{"compound": "HfN on 2.5 nm HfO2 and 0.5 nm SiO2, oxygen plane with 3 C, contact plane with 2 Ta and 2 W, second plane with 1 C", "method": "PBEsol interface line-up with HSE06 oxide band edges", "effective work function [eV]": 4.61}